Within PET-OMat-S (machine-learned potential), the (100) surface of Cu3In [I4/mmm] (5.7 Å film) is found to have a surface energy of 1.2 J/m2.
A Cl atom occupying a S lattice site in Ag2 Mg1 S4 Sn1 [#111] (1/16 substitution) was studied in r2SCAN meta-GGA (remark: doubtful), where its computed widest gap near the Fermi level equals 0.433 eV.
The neutral In vacancy in ordered In0.25Ga0.75S [#160] (32 atoms per supercell) was studied in DFT-LDA (remark: doubtful: the moment doesn't fit the electron count, so bands are partly filled on this k-mesh), where its net spin moment of the cell equals 0.778 μB and its largest spin moment on one atom equals 0.160 μB.
Within DFT (PBEsol), a Sn atom occupying a Ge lattice site in Ge2 La1 Pd4 [#136] (1/8 substitution) is found to have a substitution energy of 0.4 eV.
Within DFT-LDA, a (110) slab of rock salt ScSe (d_slab = 3.8 Å) (remark: doubtful: it includes the strain energy of another functional's geometry) is found to have a surface energy of 1.0 J/m2.
A neutral Sc-on-Bi antisite in Bi1 Sc5 Si2 [#69] (32 atoms per supercell) was studied in r2SCAN meta-GGA, where its density of states within about 0.4 eV of the Fermi level equals 1.074 states/eV per atom.
Within mTASK, a neutral H interstitial defect in Be12 Pd1 [#139] (52 atoms per supercell) is found to have a density of states within about 0.4 eV of the Fermi level of 0.127 states/eV per atom.
A Cl atom occupying a S lattice site (site 7 of 8) in ordered Mg0.25Zn0.75S [#156] (1/24 substitution) was studied in r2SCAN meta-GGA (remark: doubtful), where its net spin moment of the cell equals 0.365 μB and its largest spin moment on one atom equals 0.011 μB.
Te substituting for Se (site 2 of 2) in Cd2Zn2SSe3 [Amm2] (1 in 12) was studied in SG4, where its substitution energy equals 0.6 eV.
A Gd atom occupying a Bi lattice site (6-fold site) in Bi1 Nb1 O4 [#2] (1/4 substitution) was studied in TM, where its net spin moment of the cell equals 7 μB and its largest spin moment on one atom equals 6.749 μB.
Within r²SCAN+rVV10, S10 Sn2 Ti2 Zr1 [#12] is found to have a computed band gap of 0.6 eV.
An As atom occupying a Se lattice site (next to 3 Pt) in Hf1 Pt1 S2 Se2 [#156] (1/8 substitution) was studied in optB88-vdW (remark: doubtful: it includes the strain energy of another functional's geometry), where its substitution energy equals 0.9 eV.
Within HSE06 hybrid DFT, a (11-20) slab of Fr1 Lu1 S2 [#194] (d_slab = 7.9 Å) is found to have a computed band gap of 3.1 eV.
Within DFT-LDA, the (101) surface of CaNi4Sb2 [I4/mcm] (13.5 Å film) is found to have a computed band gap of 0.0 eV.
Within HSE06 hybrid DFT, a neutral Mg-on-La antisite in Ge1 La2 Mg1 O6 [#148] (30 atoms per supercell) is found to have a computed widest gap near the Fermi level of 5.617 eV, a computed gap between filled and empty levels of 0.000 eV, a net spin moment of the cell of 1 μB and a largest spin moment on one atom of 0.162 μB.
A neutral Nb-on-Sc antisite (site 2 of 2) in Sc3TaNb2C6 [C2/m] (36-atom cell, from the pure elements) was studied in PET-OMat-S (machine-learned potential), where its formation energy equals -0.1 eV.